First-principles data

crystal; symmetry; case; method; remark; result
H2O adsorbed on Mo(110) precovered with 3.6 PF3 per nm²; -; 1.12 nm² cell; r2SCAN+rVV10//rev-vdW-DF2; the same calculation in rev-vdW-DF2 missed its lab check on clean surfaces; "adsorption energy (negative if bound) -1.09 eV; change in adsorption energy from the clean surface (positive if weaker) -0.30 eV"
amorphous InGa3Zn2O8 with an amorphous Al2O3 overlayer; -; "O atom (bonded to 2 Ga at 1.84 to 1.93 Å and 1 In at 2.16 Å; 1.5 Å from the defect's centre; 6.6 Å into the amorphous InGa3Zn2O8 from the interface) at an O vacancy (charge +2; 6.5 Å into the amorphous InGa3Zn2O8 from the interface) in a stack"; PBEsol ΔSCF on HSE06 geometries; "atoms' shifts narrowly missed their lab check; one small model of the interface; includes a wider rearrangement of the stack; atoms move off their sites"; "core-level O 1s binding-energy shift (relative to the mean line inside the amorphous InGa3Zn2O8 without the defect) 0.89 eV; initial-state part of the O 1s shift (relative to the mean line inside the amorphous InGa3Zn2O8 without the defect) 0.94 eV; final-state (screening) part of the O 1s shift (relative to the mean line inside the amorphous InGa3Zn2O8 without the defect) -0.05 eV"
cubic Co; Fm-3m, no. 225; Br at a vacancy trap site, FM, Br coordinated by 12 Co; RPBE; -; "Bader charge of Br -0.47 e; Bader volume of Br 16.5 Å³; magnetic moment of Br 0.13 μB; change in total magnetic moment from the perfect crystal -2.1 μB"
a free-standing (001) film of 6 cation layers cut from polar orthorhombic (Pca21) Hf0.5Zr0.5O2; -; polar axis c, Hf and Zr in alternate planes, 1×2 cell, with 2 × (OH⁻ added on the positive face and H⁺ added on the negative face), doped with 1 La for Hf and 1 F for O per 53 Å² cell, dopants in the middle layers; r2SCAN+rVV10; "not checked against measurements; includes a lasting rearrangement of the host"; "mean change on doping in the bond vectors of cation layer 1 (counted from the polarization's positive face) 0.02 Å; mean change on doping in the bond vectors of cation layer 2 (counted from the polarization's positive face) 0.03 Å; mean change on doping in the bond vectors of cation layer 3 (counted from the polarization's positive face) 0.07 Å; mean change on doping in the bond vectors of cation layer 4 (counted from the polarization's positive face) 0.22 Å; mean change on doping in the bond vectors of cation layer 5 (counted from the polarization's positive face) 0.40 Å; mean change on doping in the bond vectors of cation layer 6 (counted from the polarization's positive face) 0.33 Å"
the second transition state in the aqueous cleavage of the Si-O bond of Si(NH2)3-OSiH3 (a cluster model of silicon oxynitride) by HO2⁻ (keeping its O-O bond); -; "3 further explicit waters, etchant at 1 mol/L, associative path; at this point: H transfer"; B3LYP-D4/C-PCM; -; "Si-O distance (bond to the leaving group) 1.815 Å; magnitude of the imaginary frequency 939 cm-1"
amorphous Al2O3 surface with OH at an areal density of 7.2 nm⁻²; -; "C atom (bonded to 3 H and C; one of 8 alike) of intact adsorbed Ti(OiPr)4, coverage 0.45 × 10¹⁴ cm⁻²"; HSE06 ΔSCF on r2SCAN+rVV10 geometries; "its lab check passed, but had no case like this; one small patch, and a learned potential made the glass; the surface is metastable, as it has a lower form; a bond of the surface opens"; core-level C 1s binding energy (from the vacuum level of the adsorbate-free surface, calibrated to one measured line) 290.15 eV
AlN; -; pair made of Ti incorporated on the Al sublattice and Ga incorporated on the Al sublattice, charge 0, spin 1/2, about C1 symmetry, nucleus: Ga with 4 N at 1.93 to 1.96 Å, part of the defect, 3.19 Å from the atom with the most spin; DD-PBE0 on HSE06 geometries; the sign means little, as η is near 1; quadrupole coupling eQVzz/h of ⁶⁹Ga 6.65 MHz
Zr-N scission by HF2⁻ at an oxidized Zr nitride surface (aqueous, cluster model ZrF3-NH2); -; 3 extra explicit H2O, [etchant] = 1 M, incoming ligand coordinates to the metal first; r2SCAN-D4/SMD//B3LYP-D4; "this method missed its lab check; the change with temperature is unreliable; the metal has fewer neighbors than in many solids, so may react far more easily than its film; the metal may hold too few waters; ωB97M-V's barriers on metals are below measured ones"; log10 of the Eyring rate per bond in s⁻¹ (80 °C, 1 mol/L of etchant) 6.8
product complex of the gas-phase abstraction Ti(N(CH3)2)3Cp + OH → Ti(CH3NCH2)(N(CH3)2)2Cp + H2O; -; 2S+1 = 2; ωB97X-D3(BJ); -; "entropy at 298 K and 1 bar relative to the separated reactants -130.9 J/(mol K); total Hirshfeld charge on the first reactant's atoms 0.18 e; net spin population on the first reactant's atoms 1.00"
GaP; -; Be interstitial, lowest-energy structure on the migration pathway; HSE06; not checked against measurements; isotropic principal value of the elastic dipole (positive if it expands the crystal) (charge +2, Fermi level at the valence band top) 5.1 eV
HfZrO4; Pc; Si on Hf's site next to W on Hf's site, polar orthorhombic phase, Hf and Zr in alternate (001) planes, charge -1, spin 3/2, about C1 symmetry, nucleus: O with 2 Zr at 2.00 to 2.14 Å and 1 W at 2.06 Å, 2.06 Å from the atom with the most spin; PBEsol on HSE06 geometries; the sign means little, as η is near 1; quadrupole coupling eQVzz/h of ¹⁷O 2.06 MHz
the reaction Hf(CH3O)(MeCp)2(CH3)* → Hf(cyclo[C(CH2)CHCHCHCH])(CH3O)(MeCp)(CH3)* + H* on Hf/N-terminated HfN(100); -; -; optB88-vdW//rev-vdW-DF2; "this method puts whole depositions too far uphill; an adsorbate's ring lies on the surface, and has nearly left its metal"; reaction energy (each species adsorbed separately) -1.28 eV